First-principles data

SrCu$_{9}$Ga$_{4}$ in I4/mcm, #140 was studied in DFT-r2SCAN, where its reflectance dip wavelength equals 610 nm and its dip reflectance equals 56 %.

CrTi$_{4}$N$_{5}$ in I4/mmm, #139 was studied in DFT-r2SCAN, where its logarithmic derivative of the magnetic moment with respect to volume equals 1.03 and its K equals 286 GPa.